Calculated properties

Formula  System  Method  Remark  Electron affinity (EA) [eV]
MoSeTe  2D sheet, biaxial strain ε∥ = +2.4%  r2SCAN  doubtful  4.71
MoSSe  2D sheet  rSCAN  doubtful  4.69